First-principles data

When CuSnF₆ (space group P1̄, #2) (uniaxially strained by -4.5% along [010]) is calculated with DFT (PBEsol), the magnetic moment is 0.1 μB per atom.